formula	case	method	remark	result
Cl-Si(100)(2×1) with one Si-Cl bond on each dimer atom	one impact of a neutral 50 eV Xe atom, incidence normal to the surface, impact site 0.1 Å from the uppermost Si atom, passing 0.75 Å from Cl sitting 1.9 Å above the top and 0.10 Å from Si sitting at the top, target at 0 K, depths relative to the host's topmost atom, positive down	r2SCAN molecular dynamics	one trajectory, not a mean	potential energy change ΔV at 55.3 fs along the trajectory 4.74 eV; potential energy change ΔV at 182.7 fs along the trajectory 33.94 eV; potential energy change ΔV at 365.7 fs along the trajectory 23.22 eV; potential energy change ΔV at 560.7 fs along the trajectory 19.43 eV; potential energy change ΔV at 812.7 fs along the trajectory 14.70 eV
amorphous HfO2 with 6.7 OH per nm²	recoil ejection of O from the surface, kick along the outward normal to the O atom, which has 3 O-Hf bonds to the surface and lies 3.17 Å below the highest atom, 1.19 nm² cell at 0 K, one trajectory after a recoil of 12.65 eV	r2SCAN molecular dynamics	a learned potential made the glass	potential energy change ΔV at 43.98 fs along the trajectory 9.04 eV; potential energy change ΔV at 52.97 fs along the trajectory 9.12 eV; potential energy change ΔV at 61.97 fs along the trajectory 9.42 eV; potential energy change ΔV at 72.47 fs along the trajectory 9.67 eV; potential energy change ΔV at 82.97 fs along the trajectory 9.82 eV